DFT results

Na<sub>3</sub>BaCa<sub>2</sub>P<sub>2</sub>Sb (Amm2) was studied in HSE06 hybrid DFT (remark: doubtful: it includes the strain energy of another functional's geometry), where its E<sub>mix</sub> (ref. Na<sub>3</sub>Ba<sub>3</sub>P<sub>2</sub>Sb and Na<sub>3</sub>Ca<sub>3</sub>P<sub>2</sub>Sb, both P-62m) equals 10.46 meV/atom.